compound & case & functional & remark & ΔG°(25 °C) [kJ/mol] \\
\hline
aqueous conversion of [La(C2H4NO2)2(H2O)5]⁺ (capped square antiprismatic, singlet, ligand bound by 2 amine N and 2 carboxyl O) to [La(C2H4NO2)2(H2O)6]⁺ (capped square antiprismatic, singlet, ligand bound by 1 amine N and 2 carboxyl O) & balanced by liquid water; ligand, in any protonation state: glycinate & PBE0-D3(BJ)/SMD//B3LYP-D4 with no outer waters & not checked against measurements & 13.0 \\
aqueous conversion of [TeO(C3H3O4)2(OH)3]⁻ (octahedral, singlet, ligand bound by 2 carboxyl O, protonated at carboxyl O ×2) to [TeO(C3H2O4)(C3H3O4)(OH)2]⁻ (octahedral, singlet, ligand bound by 3 carboxyl O, protonated at carboxyl O) & balanced by liquid water; ligand, in any protonation state: malonate & PBE0-D3(BJ)/SMD//B3LYP-D4 with no outer waters & not checked against measurements & -0.1 \\
aqueous conversion of [La(HO2)2(OH)(H2O)3] (roughly dodecahedral, singlet, ligand bound by 2 O and 2 OH, protonated at coordinated O ×2) to [La(HO2)2(OH)(H2O)4] (dodecahedral, singlet, ligand bound by 2 O and 1 OH, protonated at O and coordinated O) & balanced by liquid water; ligand, in any protonation state: peroxide & LC-ωPBE-D3(BJ)/SMD//B3LYP-D4 with no outer waters & not checked against measurements & 22.4 \\
aqueous conversion of [Ag(NO3)2(H2O)2]⁻ (roughly seesaw, singlet, ligand bound by 2 O) to [Ag(NO3)2]⁻ (linear, singlet, ligand bound by 2 O) & balanced by liquid water; ligand, in any protonation state: nitrate & ωB97M-V/SMD//B3LYP-D4 with no outer waters & not checked against measurements & -15.8 \\
aqueous conversion of [Fe(C2H4NO2)3] (distorted octahedral, sextet, ligand bound by 3 amine N and 3 carboxyl O) to [Fe(C2H4NO2)3] (octahedral, doublet, ligand bound by 3 amine N and 3 carboxyl O) & ligand, in any protonation state: glycinate & LC-ωPBE-D3(BJ)/SMD//B3LYP-D4 with no outer waters & not checked against measurements & 7.7 \\
the aqueous conversion of [Pb(HPO4)(H2O)4] (roughly square pyramidal, singlet, ligand bound by 1 phosphoryl O, protonated at phosphoryl O) to [Pb(HPO4)(H2O)3] (pyramidal, with the ion at the apex, singlet, ligand bound by 1 phosphoryl O, protonated at phosphoryl O) & balanced by liquid water; ligand, in any protonation state: phosphate & r2SCAN-D4/SMD//B3LYP-D4 with no outer waters & not checked against measurements & -9.4 \\
aqueous conversion of [Ba(C2H7O7P2)(H2O)6]⁺ (dodecahedral, singlet, ligand bound by 2 phosphoryl O, protonated at alcohol O and phosphoryl O ×3) to [Ba(C2H7O7P2)(H2O)7]⁺ (capped square antiprismatic, singlet, ligand bound by 1 alcohol OH and 1 phosphoryl O, protonated at coordinated alcohol O and phosphoryl O ×3) & balanced by liquid water; ligand, in any protonation state: 1-hydroxyethane-1,1-diphosphonate & LC-ωPBE-D3(BJ)/SMD//B3LYP-D4 with no outer waters & not checked against measurements & 25.7 \\
aqueous conversion of [La(C2H3O2)(OH)(H2O)7]⁺ (capped square antiprismatic, singlet, ligand bound by 1 carboxyl O) to [La(C2H3O2)(OH)(H2O)4]⁺ (pentagonal bipyramidal, singlet, ligand bound by 2 carboxyl O) & balanced by liquid water; ligand, in any protonation state: acetate & PBE0-D3(BJ)/SMD//B3LYP-D4 with no outer waters & not checked against measurements & -15.2 \\
aqueous conversion of [Fe(C2H8N2)(OH)(H2O)3]⁺ (octahedral, quintet, ligand bound by 2 amine N) to [Fe(C2H8N2)(OH)(H2O)2]⁺ (square pyramidal, quintet, ligand bound by 2 amine N) & balanced by liquid water; ligand, in any protonation state: ethylenediamine & ωB97M-V/SMD//B3LYP-D4 with 12 explicit outer waters and a learned potential's vibrations & not checked against measurements; unsure by about 10 kJ/mol & 10.0 \\
aqueous conversion of [Ru(C2O4)2(H2O)2]²⁻ (octahedral, singlet, ligand bound by 4 carboxyl O) to [Ru(C2O4)2(H2O)3]²⁻ (octahedral, singlet, ligand bound by 3 carboxyl O) & balanced by liquid water; ligand, in any protonation state: oxalate & ωB97M-V/SMD//B3LYP-D4 with no outer waters & not checked against measurements & 28.7 \\
aqueous conversion of [Ge(H2PO4)(OH)(H2O)] (trigonal pyramidal, singlet, ligand bound by 1 phosphoryl O, protonated at phosphoryl O ×2) to [Ge(HPO4)(H2O)] (trigonal pyramidal, singlet, ligand bound by 2 phosphoryl O, protonated at phosphoryl O) & balanced by liquid water; ligand, in any protonation state: phosphate & ωB97M-V/SMD//B3LYP-D4 with no outer waters & not checked against measurements & 23.7 \\
aqueous conversion of [Hf(C4H3O5)(OH)(H2O)3] (distorted capped octahedral, singlet, ligand bound by 1 alcohol O and 2 carboxyl O) to [Hf(C4H4O5)(OH)2(H2O)2] (pentagonal bipyramidal, singlet, ligand bound by 1 alcohol OH and 2 carboxyl O, protonated at coordinated alcohol O) & balanced by liquid water; ligand, in any protonation state: L-malate & ωB97M-V/SMD//B3LYP-D4 with no outer waters & not checked against measurements & -3.9 \\
aqueous conversion of [TiCl(OH)(H2O)4]⁺ (octahedral, doublet) to [TiCl(OH)(H2O)3]⁺ (trigonal bipyramidal, doublet) & balanced by liquid water & LC-ωPBE-D3(BJ)/SMD//B3LYP-D4 with no outer waters & not checked against measurements & 17.3 \\
the aqueous conversion of [Zr(C2H3O2)(OH)(H2O)5]²⁺ (dodecahedral, singlet, ligand bound by 2 carboxyl O) to [Zr(C2H3O2)(OH)(H2O)4]²⁺ (pentagonal bipyramidal, singlet, ligand bound by 2 carboxyl O) & balanced by liquid water; ligand, in any protonation state: acetate & ωB97M-V/SMD//B3LYP-D4 with no outer waters & not checked against measurements & 0.1 \\
the aqueous conversion of [Ca(C4H4O6)(OH)(H2O)4]⁻ (distorted octahedral, singlet, ligand bound by 1 carboxyl O, protonated at alcohol O ×2) to [Ca(C4H3O6)(H2O)4]⁻ (capped trigonal prismatic, singlet, ligand bound by 1 alcohol O, 1 alcohol OH and 1 carboxyl O, protonated at coordinated alcohol O) & balanced by liquid water; ligand, in any protonation state: L-tartrate & ωB97M-V/SMD//B3LYP-D4 with no outer waters & not checked against measurements & -2.1 \\
the aqueous conversion of [Pb(C6H6O7)(H2O)5] (distorted pentagonal pyramidal, singlet, ligand bound by 1 carboxyl O, protonated at alcohol O and carboxyl O) to [Pb(C6H6O7)(H2O)3] (square pyramidal, singlet, ligand bound by 1 alcohol OH and 1 carboxyl O, protonated at carboxyl O and coordinated alcohol O) & balanced by liquid water; ligand, in any protonation state: citrate & ωB97M-V/SMD//B3LYP-D4 with no outer waters & not checked against measurements & -9.7 \\